First-principles data

Formula; Space group; Case; Functional; Remark; Result; observed
palladium indium antimonide (Pd12In3Sb); P4/mmm, #123; -; HSE06 hybrid DFT; -; electronic DOS in a window of about ±0.4 eV centered on the Fermi energy 0.394 states/eV per atom; -
bismuth oxyselenide; C2/c, #15; (001) surface plane, t_film = 11.5 Å; vdW-DF3-opt1; -; theoretical minimum direct band gap 1.905 eV; -
W-Al compound W2Al5; P4/mbm, #127; neutral V_{Al} center (site 2 of 2), 42-atom supercell; r2SCAN meta-GGA; doubtful: a label or description may not fit the structure that was computed; mean radial displacement of the defect's first coordination shell (positive outward) -0.211 Å; -
MnCu2Al Heusler alloy; -; (110) surface plane, t_film = 8.3 Å; DFT (PBEsol); -; WF 4.6 eV; -
lanthanum aluminum oxide (La3Al2O7); I4/mmm, #139; -; r2SCAN meta-GGA; -; "cell length a 3.774 Å; cell length c 20.20 Å"; -
hexagonal GeSb4Te7; P-3m1; Y substituting for Sb (site 1 of 2), 1 in 12; HSE06 hybrid DFT; -; "theoretical largest E_g near the Fermi energy 0.743 eV; theoretical occupied-unoccupied gap 0.743 eV"; GeSb4Te7 (amorphous): optical gap 0.5 eV (film, optical transmission)
Ag-Cu-Sn compound Ag2CuSn; Pmmn, #59; (100) surface plane, t_film = 9.2 Å; DFT (PBEsol); -; specific surface energy 0.8 J m⁻²; -
InAl4P2As3; I-4m2; neutral P-on-Al antisite (site 2 of 2), 30-atom cell, from the pure elements; r2SCAN meta-GGA; -; energy of formation 3.3 eV; -
TiTa2WN4; P3m1; -; HSE06 hybrid DFT; -; electronic DOS in a window of about ±0.2 eV centered on the Fermi energy 0.160 states/eV per atom; -
Ir3Rh3Pt; R-3; -; HSE06 hybrid DFT; -; electronic DOS in a window of about ±0.4 eV centered on the Fermi energy 0.830 states/eV per atom; -
V-Ni-Ga compound VNiGa; I4mm, #107; neutral Ni_{V} center, 27-atom cell, μ_i = μ_i(pure element); r²SCAN+rVV10; -; energy of formation 0.6 eV; -
Mg-Cu-Ga compound Mg6CuGa2; P-62m, #189; neutral V_{Ga} center, 27-atom cell, μ_i = μ_i(pure element); PET-MAD-S 1.6 (machine-learned potential); -; energy of formation 1.1 eV; -
thallium indium fluoride (TlInF3); C2/m, #12; -; r2SCAN meta-GGA; -; ΔE_f -2.3 eV atom⁻¹; -
V5Co; Cmmm; neutral V vacancy (next to 4 Co and 4 V), 36-atom cell; r2SCAN meta-GGA; -; "mean radial displacement of the defect's first coordination shell (positive outward) 0.014 Å; maximum host-atom displacement 0.097 Å"; -
Zr2Cu2GeSiSb2; P-4m2; neutral Zr-on-Ge antisite, 32-atom cell, from the pure elements; r²SCAN+D3(BJ); doubtful: it includes the strain energy of another functional's geometry; energy of formation 2.1 eV; -
Bi2SbSe3; P-3m1, #164; neutral V_{Bi} center (site 1 of 2), 36-atom supercell; HSE06+D3(BJ); -; "theoretical largest E_g near the Fermi energy 0.210 eV; theoretical occupied-unoccupied gap 0.000 eV"; -